Computed values

La5Au4Ga (P4/mmm) / r²SCAN / ΔEf -0.80 eV/atom